Calculated properties

compound & case & functional & remark & result \\
\hline
bare α-Al2O3(0001) & F atom (in F4Mo; bonded to Mo, and to Al of the surface) of reacted MoF6 (split into F4Mo (on Al and O) and 2 × F (on Al)), coverage 0.73 per nm² & r2SCAN+rVV10 & other products may be lower & F–Mo bond length 2.18 angstrom; F(adsorbate)-Al(surface) bond distance 1.73 angstrom; vertical offset Δz from the highest non-H atom of the pre-adsorption surface 1.9 angstrom \\
Mo(110) (clean surface) & F atom (in F4Mo; bonded to Mo) of reacted MoF6 (split into F4Mo (on Mo) and 2 × F (on Mo)), 0.89 nm⁻² coverage & r2SCAN+rVV10 & other products may be lower & F–Mo bond length 1.87 angstrom; vertical offset Δz from the highest non-H atom of the pre-adsorption surface 3.1 angstrom \\
bare C54-TiSi2(001) & F atom (bonded to Mo) of intact adsorbed MoF6, coverage 0.64 per nm² & r2SCAN+rVV10 & the thin slab distorts; the surface is metastable, as it has a lower form; partly dissociated, with a bond stretched by over 18%; at best metastable, as a reacted form is lower; a bond of the surface opens & F–Mo bond length 1.86 angstrom; vertical offset Δz from the highest non-H atom of the pre-adsorption surface 3.5 angstrom \\
hydroxylated anatase TiO₂(001) at a terminal OH coverage of 4.7 nm⁻² & F atom (in F5Mo; bonded to Mo; one of 3 alike) of reacted MoF6 (split into F5MoO (with O from the slab, on Ti) and F (on Ti)), 0.78 nm⁻² coverage & r2SCAN+rVV10 & the real surface's full reconstruction is left out; other products may be lower & F–Mo bond length 1.83 angstrom; vertical offset Δz from the highest non-H atom of the pre-adsorption surface 1.4 angstrom \\
O-terminated TiN(111) (1 ML of O on the sites of the next N layer, with H on one third of the O atoms) & F atom (bonded to Mo, and to Ti of the surface; accepting an H bond from O; one of 3 alike) of intact adsorbed MoF6, 1.08 nm⁻² coverage & r2SCAN+rVV10 & an idealized termination; may be in another magnetic state; a bond of the surface opens & F–Mo bond length 2.12 angstrom; F(adsorbate)-Ti(surface) bond distance 2.02 angstrom; H-bond distance as acceptor, measured to the H on the donor O 1.76 angstrom; vertical offset Δz from the highest non-H atom of the pre-adsorption surface 2.0 angstrom \\